Q: What does r²SCAN give for HfZr2TiN2 (Amm2)?
A: The reflectance R at λ = 589 nm is 46.59 %, the real refractive index (589 nm) is 3.176, the optical constant k at λ = 589 nm is 2.520, the real refractive index (193 nm) is 2.015 and the optical constant k at λ = 193 nm is 1.894.

Q: What does r²SCAN give for Ir4HgGa3 (P4/mmm)?
A: The reflectance R at λ = 589 nm is 46.63 %, the real refractive index (589 nm) is 2.818, the optical constant k at λ = 589 nm is 2.558, the real refractive index (193 nm) is 2.474 and the optical constant k at λ = 193 nm is 2.052.

Task: estimate the rev-vdW-DF2 result for AgSc2AlO5 (P3m1).
Answer: reflectance R at λ = 589 nm 15.51 %, real refractive index (589 nm) 2.224, optical constant k at λ = 589 nm 0.368, real refractive index (193 nm) 2.366 and optical constant k at λ = 193 nm 1.063

Q: What does GGA-PBEsol give for Mo2FeB2 (P4/mbm)?
A: The reflectance R at λ = 589 nm is 57.76 %, the real refractive index (589 nm) is 3.712 and the real refractive index (193 nm) is 1.782.